With PET-OMat-S (machine-learned potential), we obtain for YBaCuCrO5 (space group P4mm) a modulus of rigidity (Hill average) of 57.30 GPa, a Young's modulus E in the Hill approximation of 145.1 GPa, an elastic tensor component C11 of 271.0 GPa, an elastic tensor component C12 of 136.5 GPa, an elastic tensor component C13 of 55.91 GPa and an elastic tensor component C33 of 86.88 GPa.

Calculations on Mg3Zn5O8 (space group Imm2) with GLLB-SC yield a calculated minimum direct energy gap of 3.800 eV.

With PBEsol, we obtain for ZrTiN2 (space group P-6m2) (+0.75% biaxial strain in the (0001) plane) an a-axis lattice constant of 3.071 angstrom, a c-axis length of 5.239 angstrom, a mass density of 6.486 g/cm3, a nearest-neighbor distance averaged over all atoms of 2.185 angstrom, a minimum first-shell distance around N of 2.166 angstrom and a longest N bond length in the first coordination shell of 2.244 angstrom.

Calculations on LaTiAl2O6 (space group P-3m1) with PBEsol yield a DOS within ~0.2 eV of E_F of 0.382 states/eV per atom, a degree of spin polarisation around E_F of 96.80 % and a maximum atom-resolved spin moment of 0.920 μ_B.